DFT results

We ran r2SCAN+rVV10 on Cs8ThPt6 (R-3) and found that its magnetization M is 0.00 μB per atom.
When hexagonal sodium arsenide (No. 191) is calculated with r2SCAN+rVV10, the magnetization M is 0.00 μB per atom.
When monoclinic Al1 Ca1 Li1 Mg2 N4 Sr1 (No. 10) is calculated with DFT (r2SCAN), the magnetization M is 0.00 μB per atom.
We ran vdW-DF-cx on orthorhombic H2 O6 Sc2 Se1 Y2 (No. 38) and found that its magnetization M is 0.00 μB per atom.